Computed values

| compound | symmetry | system | theory | remark | calculated energy gap [eV] |
|---|---|---|---|---|---|
| CaMg2AsBi | P3m1 | - | WC | - | 0.53 |
| MoB3 | C2/m | - | PBEsol | - | 0.00 |
| CaNbP2 | R-3m | - | MS0 | - | 0.00 |
| Cs2SiAsP | Ima2 | - | GW (G₀W₀@r2SCAN) | - | 2.30 |
| BaMgSeS | Pmm2 | - | vdW-DF3-opt1 | - | 2.06 |
| Ca2N2H | C2/c | - | HISS | - | 0.00 |
| SrCoO6Br | P312 | in the SrCoO6I lattice | HSE06 | - | 3.13 |
| SBr | Aea2 | under 6 GPa | HSE06+D3 | - | 2.51 |
| MgSnP2O8 | C2/m | - | HSE06 | - | 4.95 |
| GaAlB2Sb4 | Pmm2 | (001) in-plane biaxial strain of +1% | HSE06 | - | 0.51 |
| ordered Ge0.125Si0.875 | Pmm2 | +3% [001] uniaxial strain, lateral dimensions fixed | HSE06 | - | 1.03 |
| half-Heusler ScPtBi | - | - | r2SCANh | doubtful: the run may have ended in a false, metastable or unconverged electronic or spin state | 0.18 |